First-principles data

InGaTlSb3 (Cc)
functional: LDA
remark: doubtful: it includes the strain energy of another functional's geometry
formation energy: -0.01 eV atom⁻¹

N1 Pt1 Ti2 (R-3m, no. 166), on the lattice of Ti2RhN
functional: r2SCAN
resistivity ρ at 300 K: 21.6 μΩ·cm

TaRu5 (Cmmm)
functional: MACE-MPA-0 (machine-learned potential)
formation energy: -0.08 eV atom⁻¹

Cu1 Hf1 Zn1 Zr1 (P4mm, no. 99)
functional: PBEsol
formation energy: -0.18 eV atom⁻¹

antimony nitride (SbN) (C2/m, no. 12)
functional: DD-r²SCANH
calculated energy band gap: 2.00 eV

As1 B2 N1 (P-4m2, no. 115), +0.8% uniaxial strain along [001]
functional: HSE06
lattice parameter a: 2.966 Å
lattice parameter c: 4.301 Å
volumetric mass density: 4.850 g/cc
⟨d_NN⟩: 1.774 Å
shortest N–neighbor distance in the first coordination shell: 1.706 Å
maximum first-shell N–neighbour separation r_max: 1.706 Å

Au3 V1 (P4/mmm, no. 123), on the lattice of NbAu3
functional: HISS
calculated energy band gap: 0.00 eV

Cs2 F6 Na1 Rh1 (Fm-3m, no. 225), +4.5% biaxial strain in the (001) plane, other dimensions held
functional: PBEsol
remark: without LO-TO splitting
highest-frequency Γ mode without LO–TO splitting: 489 cm⁻¹